{"compound": "first-order saddle point along the gas-phase silylation pathway from NiCl₂ + SiH₂Cl₂ to Ni(SiHCl₂)Cl + HCl", "system": "triplet path", "method": "ωB97X-D3(BJ)", "fragment spin population of reactant 1": 1.69}